r2SCAN+U run on orthorhombic AlGaNiO4 (space group No. 74) finished: electron effective mass = 0.35 m_e
r²SCAN run on orthorhombic Ir2TaYSb2 (space group No. 31) finished: electron effective mass = 0.78 m_e
r2SCAN+rVV10 run on C13H11BrN2O3S (space group P21) finished: electron effective mass = 14.00 m_e
r2SCAN+U run on BiNiO4 (space group I41md) finished: electron effective mass = 0.50 m_e